Calculated properties

MgGaAl2 in P4/mmm by r²SCAN+rVV10, from the Fermi surface → mean plasma frequency 9.72 eV
orthorhombic Cs5SnAs2P in Pnma by r²SCAN+rVV10 → volume per atom 39.6 Å3/atom
Zr3GeN in Cmcm, spin-orbit: if heavy by r²SCAN → electrical resistivity of a square nanowire 8 nm wide at 300 K (r2SCAN, with any SOC correction) 28.6 micro-ohm cm
monoclinic Ca3MgB8O16 in P21 by r²SCAN → density ρ 2.90 g/cm3, energy above the convex hull of competing phases 23 meV per atom, E_coh 6.52 eV per atom